Computed values

reactant complex of the gas-phase abstraction Ir(Me-amd)(CO)2 + H → Ir(CH3NC(CH3)NCH2)(CO)2 + H2, doublet; Me-amd: N,N'-dimethylacetamidinate | r²SCAN-D4//ωB97X-D3(BJ) (remark: not checked against measurements) | ΔH_298 with respect to the isolated reactants: -148.3 kJ/mol
the reactant complex of the gas-phase protolysis TaHCp2Cl2 + HCl → TaCp2Cl3 + H2, singlet | PBE0-D3(BJ)//ωB97X-D3(BJ) (remark: not checked against measurements) | ΔH_298 with respect to the isolated reactants: -39.5 kJ/mol
the reactant complex of the gas-phase protolysis In(CH3)3 + (CH3)3CNH2 → In((CH3)3CNH)(CH3)2 + CH4, singlet | PBE0-D3(BJ)//ωB97X-D3(BJ) (remark: not checked against measurements) | ΔH_298 with respect to the isolated reactants: -72.4 kJ/mol
product complex of the gas-phase abstraction Cu(Me-amd) + O → Cu(CH3NC(CH2)NCH3) + OH, triplet; Me-amd: N,N'-dimethylacetamidinate | PBE0-D3(BJ)//ωB97X-D3(BJ) (remark: not checked against measurements) | ΔH_298 with respect to the isolated reactants: -325.0 kJ/mol
intermediate of the gas-phase ligand exchange MnCp2 + AlCl3 → MnCpCl + AlCpCl2, sextet, with both the old and the new bonds | PW6B95-D3(BJ)//ωB97X-D3(BJ) (remark: not checked against measurements; a ground state's spin is unsure) | ΔH_298 with respect to the isolated reactants: -124.8 kJ/mol
the reactant complex of the gas-phase abstraction Rh(EtCp)(chd) + Br → Rh(cyclo[C(CHCH3)CHCHCHCH])(chd) + HBr, doublet; chd: 1,3-cyclohexadiene | PBE0-D3(BJ)//ωB97X-D3(BJ) (remark: not checked against measurements) | ΔH_298 with respect to the isolated reactants: -107.2 kJ/mol
the reactant complex of the gas-phase abstraction Rh(EtCp)(chd) + H → Rh(cyclo[CH2CHCHCHCHCH])(EtCp) + H2, doublet; chd: 1,3-cyclohexadiene | PBE0-D3(BJ)//ωB97X-D3(BJ) (remark: not checked against measurements) | ΔH_298 with respect to the isolated reactants: -107.8 kJ/mol
gas-phase PtH₃F₃···BH₃ adduct formed prior to ligand exchange to PtH₄F₂ and BH₂F, in the S = 1 spin state | PBE0-D3(BJ)//ωB97X-D3(BJ) (remark: not checked against measurements; a species has a lower, rearranged form; strong spin-orbit coupling is left out) | ΔH_298 with respect to the isolated reactants: -247.8 kJ/mol
the reactant complex of the gas-phase oxidative addition Ru(C2H5)Cp(CO) + HF → RuH(C2H5)CpF(CO), singlet | ωB97M-V//ωB97X-D3(BJ) (remark: not checked against measurements) | ΔH_298 with respect to the isolated reactants: -34.9 kJ/mol
ligand-transfer intermediate in the gas-phase reaction IrCl(CO)₃ + SiH(CH₃)₃ → IrH(CO)₃ + SiCl(CH₃)₃, 2S+1 = 1, sole reacting bonds present: Ir–Cl (reactant side), Ir–H (product side) | ωB97M-V//ωB97X-D3(BJ) (remark: not checked against measurements) | ΔH_298 with respect to the isolated reactants: -68.7 kJ/mol
product complex for the gas-phase protonolysis reaction HfH(CH₃O)₃ + H₂ → HfH₂(CH₃O)₂ + CH₃OH, singlet state | ωB97M-V//ωB97X-D3(BJ) (remark: not checked against measurements) | ΔH_298 with respect to the isolated reactants: 104.2 kJ/mol
gas-phase adduct of TaI₅ with H₂O₂ preceding protonolysis to Ta(OOH)I₄ and HI, singlet state | PBE0-D3(BJ)//ωB97X-D3(BJ) (remark: not checked against measurements) | ΔH_298 with respect to the isolated reactants: -57.8 kJ/mol
the product complex of the gas-phase protolysis Cu(P(CH3)3)Cp + CH3OH → Cu(P(CH3)3)(CH3O) + CpH, singlet | PBE0-D3(BJ)//ωB97X-D3(BJ) (remark: not checked against measurements) | ΔH_298 with respect to the isolated reactants: 38.0 kJ/mol
gas-phase adduct of SnCl₂ with H₂O₂ preceding protonolysis to Sn(OOH)Cl and HCl, singlet state | ωB97M-V//ωB97X-D3(BJ) (remark: not checked against measurements) | ΔH_298 with respect to the isolated reactants: -67.9 kJ/mol
gas-phase adduct of Hf(OH)₃Cl with H₂O preceding protonolysis to Hf(OH)₄ and HCl, singlet state | r²SCAN-D4//ωB97X-D3(BJ) (remark: not checked against measurements) | ΔH_298 with respect to the isolated reactants: -59.6 kJ/mol
product complex of the gas-phase protonolysis IrF₆ + CH₃C(O)OH → Ir(CH₃C(O)O)F₅ + HF, quartet spin state | PBE0-D3(BJ)//ωB97X-D3(BJ) (remark: not checked against measurements; strong spin-orbit coupling is left out) | ΔH_298 with respect to the isolated reactants: 4.4 kJ/mol
the reactant complex of the gas-phase ligand exchange Ti(CH3)2Cp2 + AlCl3 → Ti(CH3)2CpCl + AlCpCl2, singlet | PBE0-D3(BJ)//ωB97X-D3(BJ) (remark: not checked against measurements) | ΔH_298 with respect to the isolated reactants: -102.5 kJ/mol
reactant complex of the gas-phase oxidative addition Rh(C2H4)(acac) + HBr → RhH(C2H4)(acac)Br, singlet; acac: acetylacetonate | r²SCAN-D4//ωB97X-D3(BJ) (remark: not checked against measurements) | ΔH_298 with respect to the isolated reactants: -79.7 kJ/mol
reactant complex of the gas-phase abstraction Ru(PhEt)(chd) + F → Ru(cyclo[C(CH2CH2)CHCHCHCHCH])(chd) + HF, doublet; PhEt: ethylbenzene, chd: 1,3-cyclohexadiene | PW6B95-D3(BJ)//ωB97X-D3(BJ) (remark: not checked against measurements) | ΔH_298 with respect to the isolated reactants: -241.0 kJ/mol
reactant complex of the gas-phase oxidative addition Rh(C2H4)2(acac) + PH3 → RhH(C2H4)2(acac)(PH2), singlet; acac: acetylacetonate | PW6B95-D3(BJ)//ωB97X-D3(BJ) (remark: not checked against measurements) | ΔH_298 with respect to the isolated reactants: -32.8 kJ/mol
the product complex of the gas-phase ligand exchange TaH3I2 + SiH4 → TaH4I + SiH3I, singlet | PBE0-D3(BJ)//ωB97X-D3(BJ) (remark: not checked against measurements) | ΔH_298 with respect to the isolated reactants: 23.2 kJ/mol
gas-phase adduct of W(OH)Cl₄ with H₂O preceding protonolysis to W(OH)₂Cl₃ and HCl, 2S+1 = 2 | PW6B95-D3(BJ)//ωB97X-D3(BJ) (remark: not checked against measurements; strong spin-orbit coupling is left out) | ΔH_298 with respect to the isolated reactants: -62.2 kJ/mol
the product complex of the gas-phase ligand exchange PtF6 + SiH3N(CH3)2 → Pt(N(CH3)2)F5 + SiH3F, triplet | r²SCAN-D4//ωB97X-D3(BJ) (remark: not checked against measurements; strong spin-orbit coupling is left out) | ΔH_298 with respect to the isolated reactants: -354.5 kJ/mol
the product complex of the gas-phase ligand exchange Rh(CH2CHCH2)3 + GeH4 → RhH(CH2CHCH2)2 + GeH3CH2CHCH2, singlet | PBE0-D3(BJ)//ωB97X-D3(BJ) (remark: not checked against measurements) | ΔH_298 with respect to the isolated reactants: -12.0 kJ/mol
an intermediate of the gas-phase reaction RuCp2 + Si(OH)(OSiH3)3 → RuCp(OH) + Si(OSiH3)3(cyclo[CHCHCHCHCH]), singlet, with both the old and the new bonds; second reactant: a molecular model of a lone silanol; surface modeled: silica | ωB97M-V//ωB97X-D3(BJ) (remark: not checked against measurements) | ΔH_298 with respect to the isolated reactants: 197.1 kJ/mol
the reactant complex of the gas-phase reaction Ru(C2H5)Cp(CO)2 + Si(OH)(OSiH3)3 → Ru(OSi(OSiH3)3)Cp(CO)2 + C2H6, singlet; second reactant: a molecular model of a lone silanol; surface modeled: silica | PW6B95-D3(BJ)//ωB97X-D3(BJ) (remark: not checked against measurements) | ΔH_298 with respect to the isolated reactants: -31.3 kJ/mol
reactant complex of the gas-phase ligand exchange TiCpCl3 + Zn(C2H5)2 → Ti(C2H5)CpCl2 + Zn(C2H5)Cl, singlet state | r²SCAN-D4//ωB97X-D3(BJ) (remark: not checked against measurements) | ΔH_298 with respect to the isolated reactants: -27.0 kJ/mol
SiH₃Br···AlH₂Br product complex formed by gas-phase ligand exchange between SiH₂Br₂ and AlH₃, singlet state | PW6B95-D3(BJ)//ωB97X-D3(BJ) (remark: not checked against measurements) | ΔH_298 with respect to the isolated reactants: -115.3 kJ/mol
gas-phase adduct of BBr₃ with CH₃C(O)OH preceding protonolysis to BBr₂OC(CH₃)(O) and HBr, singlet state | PBE0-D3(BJ)//ωB97X-D3(BJ) (remark: not checked against measurements) | ΔH_298 with respect to the isolated reactants: -68.2 kJ/mol
Ti(CH₃)Cl₃···CH₃ pre-reaction complex for gas-phase abstraction leading to Ti(CH₂)Cl₃ + CH₄, 2S+1 = 2 | ωB97M-V//ωB97X-D3(BJ) (remark: not checked against measurements) | ΔH_298 with respect to the isolated reactants: -3.2 kJ/mol
gas-phase NbH₂F₃···AlH₃ adduct formed prior to ligand exchange to NbH₃F₂ and AlH₂F, singlet state | PBE0-D3(BJ)//ωB97X-D3(BJ) (remark: not checked against measurements) | ΔH_298 with respect to the isolated reactants: -138.1 kJ/mol
gas-phase MoOCl₃···Al(C₂H₅)₃ adduct formed prior to ligand exchange to MoO(C₂H₅)Cl₂ and Al(C₂H₅)₂Cl, 2S+1 = 2 | ωB97M-V//ωB97X-D3(BJ) (remark: not checked against measurements) | ΔH_298 with respect to the isolated reactants: -45.4 kJ/mol